Computed values

compound; space group; experiment; functional; G [GPa]; elastic modulus (E) [GPa]; Poisson's ratio (μ); crystallographic density Dx [g/cc]; B [GPa]; universal anisotropy index A^U
BiMg2AlO6; R3; -; r2SCAN; 98.9; 249; 0.26; 5.97; 172; 0.13
Sr7CaIr2O12; R32; -; r2SCAN; 54.8; 141; 0.29; 6.38; 109; 0.35
Mg2Pd2Pt3; C2/m, monoclinic; -; r2SCAN; 60.4; 161; 0.34; 13.1; 164; 0.90
NaSrCrF6; P2_1/c, monoclinic; -; r2SCAN+U; 25.0; 64.9; 0.29; 3.72; 50.0; 0.65
Ba2CoF6; P-1, triclinic; -; r2SCAN+U; 29.7; 78.1; 0.31; 5.46; 69.9; 0.33
TiVMoGa; F-43m; -; r2SCAN; 66.6; 176; 0.32; 7.39; 162; 0.93
C8H8NO9Pr; P-1; -; r2SCAN+rVV10; 14.6; 37.9; 0.30; 2.63; 29.5; 2.4
La4Y3ScTe8; R-3m, rhombohedral; -; r2SCAN+rVV10; 25.1; 66.5; 0.33; 6.37; 64.1; 6.7
BaAlSi5O2N7; P1, triclinic; -; r2SCAN; 93.5; 236; 0.26; 3.69; 161; 0.49
Ba5YO6; C2/m, monoclinic; -; r2SCAN; 41.6; 107; 0.28; 6.16; 82.4; 0.02
Ag2ZrAl; P4mm, tetragonal; -; r2SCAN; 33.5; 91.1; 0.36; 7.68; 108; 4.1
La4Sb3O4; Amm2, orthorhombic; -; r2SCAN; 34.6; 89.3; 0.29; 6.30; 70.6; 0.59
Ag6SiO4(SO4); I4_1/amd, tetragonal; -; r2SCAN; 23.3; 64.2; 0.38; 6.39; 85.4; 0.36
CeRh2P2; P4/nmm; -; r2SCAN; 71.5; 187; 0.31; 8.23; 161; 0.22
La3ZnAl2; P4/mmm; -; r2SCAN; 27.7; 70.0; 0.26; 5.43; 49.2; 1.5
Zr4Ir3Pt; Pm, monoclinic; -; r2SCAN; 43.8; 121; 0.38; 12.7; 161; 2.2
Cu2Cr3HfS8; Pmna, orthorhombic; -; r2SCAN; 40.1; 105; 0.31; 4.78; 92.9; 0.04
Ba2Mg17; R-3m, rhombohedral; -; r2SCAN; 22.7; 55.2; 0.22; 2.26; 32.3; 0.09
C14H14N2Na2O5; Pc; -; r2SCAN+rVV10; 9.4; 24.0; 0.28; 1.68; 17.9; 0.86
Zr3Mn8Zn; P3m1; -; r2SCAN; 59.4; 142; 0.19; 6.75; 77.3; 0.23
RbHS3; P2_1, monoclinic; -; r2SCAN+rVV10; 6.3; 16.7; 0.33; 2.51; 15.9; 1.6
La3Cd2As6; C2/m, monoclinic; -; r2SCAN; 41.4; 104; 0.25; 6.63; 70.2; 0.21
Au2TeSe; Cm, monoclinic; -; r2SCAN+rVV10; 11.1; 29.8; 0.34; 10.1; 21.6; 13
Ba2TeS; Pmmn; -; r2SCAN+rVV10; 21.9; 55.1; 0.26; 4.77; 38.1; 1.2
IrPd8; I4/mmm, tetragonal; -; r2SCAN; 68.4; 184; 0.34; 12.9; 196; 0.81
ZrBe5; P6/mmm; density 3.598 g/cm³ (X-ray density); r2SCAN; 113; 263; 0.16; 3.63; 129; 0.68
Cu6FeGeSe8; F-43m, cubic; -; r2SCAN; 18.1; 50.1; 0.38; 5.68; 71.7; 0.94
Dy2VO5; P2_1/c, monoclinic; -; r2SCAN+U; 49.8; 131; 0.32; 7.05; 107; 2.2
HfCoCuIn; F-43m, cubic; -; r2SCAN; 72.5; 185; 0.28; 11; 138; 0.57
La2CuGa; Fm-3m, cubic; -; r2SCAN; 19.1; 51.2; 0.34; 6.60; 53.7; 0.16
Sr6RhPt; P-31c, trigonal; -; r2SCAN; 12.0; 30.1; 0.26; 4.10; 20.5; 0.05
Sc6AlAs2; P-62m, hexagonal; -; r2SCAN; 48.5; 121; 0.25; 3.92; 79.4; 0.07